| formula | space group | functional | wavelength of the reflectance dip [nm] | reflectance R(λ_dip) [%] |
|---|---|---|---|---|
| Sc4Ru3Cu | P4/mmm | r2SCAN meta-GGA | 440 | 40 |
| Mn₃Ni₄Ga | No. 139 | r2SCAN meta-GGA | 420 | 41 |